DFT results

formula & system & theory & remark & result \\
\hline
one F atom on free-standing monolayer 1H-MoS2 with O in place of one S of the upper face & where it lands from below & RPBE-D3(0) on r²SCAN+rVV10 geometries & - & total magnetization 1 μ_B \\
N on O's site with added F near the interface of amorphous SiO2 on amorphous InGaZnO4 (model 2) & 6.4 Å into the amorphous InGaZnO4 from interface 1 & HSE & one site in one model; its depth differs with its charge & total spin moment in charge state -2 0.00 μ_B \\